Computed values

β-Si3N4(0001) with 6.0 NH2 and 6.0 NH per nm², surface N atom (bonded to 3 H and Si; donating an H bond to I, donating an H bond to N; level with the adsorbate-free surface's top heavy atom) beside reacted HI (split into I (with no bond to the surface) and H (on N)), coverage 0.67 per nm² / HSE06 ΔSCF on r2SCAN+rVV10 geometries (remark: its lab check passed, but had no case like this; other products may be lower) / N 1s XPS binding energy referred to the vacuum level of the surface before adsorption and calibrated to a single measured peak: 404.06 eV / N 1s relative binding energy (substrate line set to zero): 3.62 eV
α-cristobalite SiO2(101) with 4.9 single silanols per nm², N atom (in C8H19MoN2O; bonded to C and Mo) of the adsorbed product of the step O-Mo(NtBu)2(NMe2)* + H2O → O-Mo(NtBu)2(OH)* + HNMe2 (earlier: Mo(NtBu)2(NMe2)2 binds at O-H and loses NMe2 as HNMe2), coverage 0.61 per nm² / HSE06 ΔSCF on r2SCAN+rVV10 geometries (remark: its lab check passed, but had no case like this; the product may have lower forms) / N 1s XPS binding energy referred to the vacuum level of the surface before adsorption and calibrated to a single measured peak: 403.63 eV